Calculated properties

According to r2SCAN+U, the (21-34) surface of TiNb3O6 (space group R-3) (ending in TiO2 (out of TiNb3O6) over NbO2 (out of TiNb3O6), TiNb2O4 (out of TiNb3O6), Nb3O4 (out of TiNb3O6) and TiNb3O6) has a surface energy of 1.27 J/m².
According to r2SCAN with HSE06 band edges, the point defect O<sub>i</sub> in hafnium zirconate (HfZrO<sub>4</sub>) (space group Cmmm, orthorhombic) has a transition level above valence band (0/-2) of 2.11 eV and a transition level below conduction band (0/-2) of 3.19 eV.